First-principles data

formula, symmetry, method, remark, result
monoclinic Cu2SnS3(010)/orthorhombic GdGaO3(100) heterojunction, -, r2SCAN+rVV10 with HSE06 band edges, 4f levels left out, ΔEv (film relative to the substrate) 3.42 eV; ΔEc (film relative to the substrate) -1.80 eV
GaSb/In0.625Ga0.375As0.5Sb0.5 heterojunction on a (001) GaSb substrate, -, HSE06+SOC, -, ΔEc (second layer relative to the first layer) -0.537 eV; ΔEv (first layer relative to the second layer) 0.199 eV; calculated band gap Eg of the first layer 0.589 eV; calculated band gap Eg of the second layer 0.251 eV
Sn(100)/Ta2O5(100) (B-type pentoxide structure), -, r2SCAN+rVV10 with HSE06 band edges, -, n-type SBH 0.543 eV
Y2FeC2, C2/m, r2SCAN, -, highest magnetic moment on any atom 2.01 Bohr magnetons; magnetization 0.00 T; absolute value of the spin polarization at EF 0.00 %; energetic preference for ferromagnetism over the lowest-lying alternative ordering -146 meV per magnetic atom
hexagonal Ti3Al(0001)/tetragonal InGaP2(100) [zincblende (110)] interface, -, r2SCAN+rVV10, -, shortest distance across the interface 2.32 Å; interface dipole (ID) -0.270 eV
TiSi2(021) (Cmcm)/trigonal Ag2F(01-11) interface, -, r2SCAN+rVV10, -, work of separation (WoS) 1.75 J/m^2; shortest distance across the interface 1.70 Å; Φ(film) − Φ(substrate) 0.138 eV
"Si(100) with a GdSi overlayer, with interfacial Ga", -, r2SCAN with HSE06 band edges, this method failed a lab check: a barrier's change on adding atoms; 4f levels left out, n-type SBH 0.392 eV; p-type SBH 0.727 eV
I4/mmm NbPd3(112) on Pmc21 ScAlN2(010) [wurtzite (10-10)], -, r2SCAN+rVV10 with HSE06 band edges, this method failed a lab check: a barrier's change between two metals on one substrate, n-type SBH 1.85 eV; p-type SBH 2.36 eV
tetragonal IrO2(100)/rhombohedral Sb2TeSe2(0001) interface, -, r2SCAN+rVV10, -, shortest distance across the interface 2.01 Å
I4/mmm Ca4As2O(103) on F-43m AlAs(110), -, r2SCAN+rVV10, -, work of separation (WoS) 1.10 J/m^2; shortest distance across the interface 2.33 Å; interface dipole (ID) -0.301 eV
orthorhombic HfGeTe4(010)/orthorhombic Bi2S3(100) interface, -, r2SCAN+rVV10, -, work of separation (WoS) 0.392 J/m^2; shortest distance across the interface 3.50 Å; interface dipole (ID) -0.209 eV
SrxPb1−xTiO3 (x = 0.5)/LaAlxSc1−xO3 (x = 0.5) heterojunction on a (001) BaTiO3 substrate, -, a dielectric-dependent hybrid+SOC, -, ΔEv (first layer relative to the second layer) 1.01 eV; calculated band gap Eg of the first layer 2.62 eV; calculated band gap Eg of the second layer 6.23 eV
cubic CaO(100)/hexagonal WSe2(0001) interface, -, r2SCAN+rVV10, -, work of separation (WoS) 0.390 J/m^2; shortest distance across the interface 3.20 Å; interface dipole (ID) -0.237 eV
AlGaAs2(001) with a Cu overlayer, -, r2SCAN with HSE06 band edges, this method failed a lab check: a barrier's change between two contacts on one III–V crystal; this method failed a lab check: a barrier's change between two nitrides or other such compounds on Si or Ge, n-type SBH 0.916 eV; p-type SBH 0.823 eV
cubic Na(100)/cubic Al(100) interface, -, r2SCAN+rVV10, -, work of separation (WoS) 0.918 J/m^2; shortest distance across the interface 3.05 Å; Φ(film) − Φ(substrate) -1.70 eV
tetragonal TiAlN2(001) [rock salt (100)] contact on orthorhombic Ba5Sb4(100), -, r2SCAN+rVV10 with HSE06 band edges, this method failed a lab check: a barrier's change between two metals on one substrate, n-type SBH 0.228 eV; p-type SBH 0.486 eV
hexagonal K3P(10-10)/tetragonal CuGaSe2(103) interface, -, r2SCAN+rVV10, -, work of separation (WoS) 1.07 J/m^2; shortest distance across the interface 2.30 Å; interface dipole (ID) -3.13 eV
rhombohedral RbLaS2(10-14)/cubic LiH(100) interface, -, r2SCAN+rVV10, -, work of separation (WoS) 0.382 J/m^2; shortest distance across the interface 2.47 Å; interface dipole (ID) -0.269 eV
orthorhombic Cu2SnTe3(010)/cubic CoCr2O4(110) interface, -, r2SCAN+rVV10, this method failed a lab check: work of separation, work of separation (WoS) 1.06 J/m^2
cubic ScAl3(110) contact on tetragonal BaTe2(112), -, r2SCAN+rVV10 with HSE06 band edges, this method failed a lab check: a barrier's change between two metals on one substrate, n-type SBH 0.461 eV; p-type SBH 0.618 eV
orthorhombic NiGe(101)/cubic Co2MnSi(111) interface, -, r2SCAN+rVV10, -, work of separation (WoS) 4.22 J/m^2; shortest distance across the interface 2.23 Å; Φ(film) − Φ(substrate) 1.06 eV
zincblende ZnSe, -, r2SCAN, -, net magnetic moment μ 0.00 μB per atom
Cu(111)/Sr-terminated SrSnO3(010) (orthorhombic perovskite structure), -, r2SCAN+rVV10, this method failed a lab check: a work of adhesion's change between two substrates, interfacial cleavage energy 0.820 J/m^2; adhesion work (no more than twice the surface energy of the metal) 0.821 J/m^2; wetting angle θ 124 °
P312 SrGeTeO6(11-22) on Fm-3m Mg2Ge(111), -, r2SCAN+rVV10 with HSE06 band edges, -, ΔEv (film relative to the substrate) -3.96 eV; ΔEc (film relative to the substrate) 0.860 eV